Simulation summary

We ran HSE06+rVV10 on r2SCAN+rVV10 geometries on one Nb atom on free-standing pristine monolayer InSe (remark: the same calculation in r2SCAN+rVV10 missed its lab check; the highest hop lies on one face, not in the crossing) and found that its transition-state energy relative to the isolated atom, for passage through the sheet is -2.34 eV.

We ran HSE06+rVV10 on r2SCAN+rVV10 geometries on one Re atom on defect-free freestanding single-layer 1H-WSe$_2$ (remark: the same calculation in r2SCAN+rVV10 missed its lab check; a second code binds it more weakly) and found that its transition-state energy relative to the isolated atom, for passage through the sheet is -0.48 eV.

We ran rev-vdW-DF2 on r2SCAN+rVV10 geometries on one S atom on free-standing monolayer h-BN with a divacancy (remark: r2SCAN+rVV10 missed the one such barrier measured; bonds of the sheet break open; the top is no saddle, but the path's highest minimum; partly strain, at r2SCAN+rVV10's lattice constant) and found that its energy of the penetration transition state with respect to the isolated atom is -6.39 eV and its energy relative to an adatom on the pristine sheet (at the transition state for passing through) is -5.42 eV.

When an isolated P atom on suspended monolayer h-BN with one B monovacancy is calculated with r2SCAN+rVV10 (remark: r2SCAN+rVV10 missed the one such barrier measured), the energy of the penetration transition state with respect to the isolated atom is -6.31 eV and the energy relative to an adatom on the pristine sheet (at the transition state for passing through) is -6.18 eV.

When one W atom on free-standing pristine monolayer 1H-MoS2, at 2% biaxial tension is calculated with HSE06+rVV10 on r2SCAN+rVV10 geometries (remark: the same calculation in r2SCAN+rVV10 missed its lab check), the transition-state energy relative to the isolated atom, for passage through the sheet is -2.39 eV.

When Na single atom on pristine 1T-phase HfS$_2$ monolayer, free-standing is calculated with rev-vdW-DF2 on r2SCAN+rVV10 geometries (remark: the same calculation in r2SCAN+rVV10 missed its lab check; may not be converged), the transition-state energy relative to the isolated atom, for passage through the sheet is 2.59 eV.

We ran HSE06+rVV10 on r2SCAN+rVV10 geometries on one Fe atom on a free-standing octahedral (1T) PtS$_2$ monolayer missing one S atom from the upper face and a nearest S atom from the lower face (remark: the same calculation in r2SCAN+rVV10 missed its lab check; the empty opening is metastable) and found that its transition-state energy relative to the isolated atom, for passage through the sheet is -3.02 eV and its energy relative to an adatom on the pristine sheet at the transition state for passing through is -1.43 eV.

We ran HSE06+rVV10 on r2SCAN+rVV10 geometries on one Hf atom on free-standing monolayer 1H-MoSe2 with one Se vacancy in the upper face (remark: the same calculation in r2SCAN+rVV10 missed its lab check; the highest hop lies on one face, not in the crossing) and found that its transition-state energy relative to the isolated atom, for passage through the sheet is -2.95 eV and its energy relative to an adatom on the pristine sheet at the transition state for passing through is -0.74 eV.

When an isolated Br atom on suspended monolayer h-BN with one B monovacancy is calculated with rev-vdW-DF2 on r2SCAN+rVV10 geometries (remark: r2SCAN+rVV10 missed the one such barrier measured; partly strain, at r2SCAN+rVV10's lattice constant), the energy of the penetration transition state with respect to the isolated atom is -0.26 eV, the energy relative to ½ Br2 (at the transition state for passing through) is 0.97 eV and the energy relative to an adatom on the pristine sheet (at the transition state for passing through) is 0.32 eV.

When one Ti atom on free-standing monolayer h-BN with a four-atom hole (one B and its three neighbours) is calculated with RPBE on r2SCAN+rVV10 geometries (remark: the same calculation in r2SCAN+rVV10 missed its lab check; the top is a crossing of two electronic states), the transition-state energy relative to the isolated atom, for passage through the sheet is -2.54 eV and the energy relative to an adatom on the pristine sheet at the transition state for passing through is -2.17 eV.

We ran RPBE on r2SCAN+rVV10 geometries on one K atom on a free-standing octahedral (1T) SnS$_2$ monolayer missing one S atom from the upper face and a nearest S atom from the lower face (remark: the same calculation in r2SCAN+rVV10 missed its lab check; the highest hop lies on one face, not in the crossing) and found that its transition-state energy relative to the isolated atom, for passage through the sheet is -1.12 eV and its energy relative to an adatom on the pristine sheet at the transition state for passing through is 1.14 eV.

We ran rev-vdW-DF2 on r2SCAN+rVV10 geometries on Ti adatom on a free-standing 1H-MoS$_2$ monolayer containing a single top-layer S vacancy (remark: the same calculation in r2SCAN+rVV10 missed its lab check; the top is a crossing of two electronic states) and found that its transition-state energy relative to the isolated atom, for passage through the sheet is -0.80 eV and its energy relative to an adatom on the pristine sheet at the transition state for passing through is 1.92 eV.

When one W atom on defect-free freestanding single-layer 1H-MoSe$_2$ is calculated with r2SCAN+rVV10 (remark: this method missed its lab check; the top is a crossing of two electronic states), the transition-state energy relative to the isolated atom, for passage through the sheet is -1.32 eV and the energy change on moving one W atom from the bulk to the transition state for crossing the sheet is 7.04 eV.

When one Ir atom on free-standing graphene with a six-atom hole (one ring) whose 6 rim atoms each carry one H is calculated with RPBE on r2SCAN+rVV10 geometries (remark: the same calculation in r2SCAN+rVV10 missed its lab check), the transition-state energy relative to the isolated atom, for passage through the sheet is -1.13 eV and the energy relative to an adatom on the pristine sheet at the transition state for passing through is -0.48 eV.

When one Sc atom on free-standing monolayer 1T-ZrS2 with one S vacancy in the upper face is calculated with HSE06+rVV10 on r2SCAN+rVV10 geometries (remark: the same calculation in r2SCAN+rVV10 missed its lab check; may not be converged), the transition-state energy relative to the isolated atom, for passage through the sheet is -2.65 eV and the energy relative to an adatom on the pristine sheet at the transition state for passing through is 1.70 eV.

We ran RPBE on r2SCAN+rVV10 geometries on Rh adatom on a free-standing h-BN monolayer with a 21.8° 5-7 grain boundary with N-N bonds (remark: the same calculation in r2SCAN+rVV10 missed its lab check; the highest hop lies on one face, not in the crossing) and found that its transition-state energy relative to the isolated atom, for passage through the sheet is 0.44 eV and its energy relative to an adatom on the pristine sheet at the transition state for passing through is 1.03 eV.

When one Cr atom on defect-free freestanding single-layer 1H-MoTe$_2$ is calculated with r2SCAN+rVV10 (remark: this method missed its lab check; the top is a crossing of two electronic states), the transition-state energy relative to the isolated atom, for passage through the sheet is 0.38 eV and the energy change on moving one Cr atom from the bulk to the transition state for crossing the sheet is 4.13 eV.

We ran rev-vdW-DF2 on r2SCAN+rVV10 geometries on Mg adatom on a free-standing h-BN monolayer with a 21.8° 5-7 grain boundary with N-N bonds (remark: the same calculation in r2SCAN+rVV10 missed its lab check; the highest hop lies on one face, not in the crossing) and found that its transition-state energy relative to the isolated atom, for passage through the sheet is 1.62 eV and its energy relative to an adatom on the pristine sheet at the transition state for passing through is 1.77 eV.

When Re adatom on porous free-standing graphene lacking one six-atom ring, the 6 dangling-bond edge atoms each capped by one H is calculated with rev-vdW-DF2 on r2SCAN+rVV10 geometries (remark: the same calculation in r2SCAN+rVV10 missed its lab check; a second code binds it more weakly), the transition-state energy relative to the isolated atom, for passage through the sheet is -0.23 eV.

When single Ta atom on freestanding 1H-MoS$_2$ monolayer with two adjacent S column vacancies (four S atoms missing) is calculated with HSE06+rVV10 on r2SCAN+rVV10 geometries (remark: the same calculation in r2SCAN+rVV10 missed its lab check), the transition-state energy relative to the isolated atom, for passage through the sheet is -6.13 eV and the energy relative to an adatom on the pristine sheet at the transition state for passing through is -3.21 eV.

When single Ta atom on suspended single-layer 1T-HfSe$_2$ with one V_Se in the top face is calculated with HSE06+rVV10 on r2SCAN+rVV10 geometries (remark: the same calculation in r2SCAN+rVV10 missed its lab check; may not be converged), the transition-state energy relative to the isolated atom, for passage through the sheet is -3.50 eV and the energy relative to an adatom on the pristine sheet at the transition state for passing through is 1.26 eV.

We ran RPBE on r2SCAN+rVV10 geometries on one Cu atom on free-standing pristine monolayer GaS (remark: the same calculation in r2SCAN+rVV10 missed its lab check; may not be converged) and found that its transition-state energy relative to the isolated atom, for passage through the sheet is 0.38 eV.

We ran rev-vdW-DF2 on r2SCAN+rVV10 geometries on single Sc atom on suspended single-layer 1T-PtSe$_2$ with one V_Se in the top face (remark: the same calculation in r2SCAN+rVV10 missed its lab check) and found that its transition-state energy relative to the isolated atom, for passage through the sheet is -4.88 eV and its energy relative to an adatom on the pristine sheet at the transition state for passing through is -0.65 eV.

We ran rev-vdW-DF2 on r2SCAN+rVV10 geometries on one Ru atom on free-standing monolayer GaSe with one Se vacancy in the upper face (remark: the same calculation in r2SCAN+rVV10 missed its lab check; the highest hop lies on one face, not in the crossing) and found that its transition-state energy relative to the isolated atom, for passage through the sheet is -1.90 eV and its energy relative to an adatom on the pristine sheet at the transition state for passing through is -0.03 eV.